θ-CuAl2 with Mg substituted on Al sites at the (112)[1-10] symmetric tilt grain boundary, substitutional at the most compressed Al site, one solute per 0.83 nm² | r²SCAN (remark: not checked against measurements) | impurity segregation energy with respect to a substitutional lattice site in bulk CuAl2 (negative if bound) 0.08 eV